| Formula | Symmetry | System | Method | Result |
|---|---|---|---|---|
| ZrGd2O5 | Pnma | - | DFT-r2SCAN | crystal density 7.17 g/cm³; formation energy ΔE_cp relative to the most competing phases 63 meV/atom; cohesion energy 7.19 eV/atom |
| MgGeO3 ilmenite | - | - | HSE06 with spin-orbit coupling where it matters, over all directions | CBM effective mass 0.36 m_0 |
| Mg15CdSn16O48 | R3 | - | r2SCANh | E_f -2.26 eV/atom |
| Ni5GeP | P4/mmm | (112) surface, no spin | DFT-PBEsol | work function φ 5.01 eV |
| NiDyGe | Pnma | (101) surface plane | RPBE | E_ads(O) from RPBE -1.67 eV |
| MgZn3O4 | Cm | - | r2SCANh | E_f -1.97 eV/atom |
| SmVO3 | Pnma | - | r2SCAN+U | volume expansion upon Li insertion 13.5 %; average lithium insertion voltage -0.01 V; decomposition energy after filling with lithium (negative if stable) 153 meV/atom; lithium uptake in atoms per formula unit 1; average binding energy E_b of Li inserted into the lattice voids -0.01 eV; Li intercalation capacity 105 mAh/g |
| Pd4Ag7Au | P1 | (001) surface | r2SCAN+rVV10 | surface energy 1.41 J m-2 |
| Ga2SiSe | Pna21 | (100) surface plane | DFT-r2SCAN | surface energy 0.65 J m-2 |
| Ga6Cu7Ba | Ibam | - | DFT-r2SCAN | V/N 15.1 A^3/atom |
| Pd2ErGe | Pnma | (111) surface plane | DFT-r2SCAN | surface energy 1.41 J m-2 |
| Cd3Hg2SeS4 | I-4m2 | - | HSEsol | V/N 25.4 A^3/atom |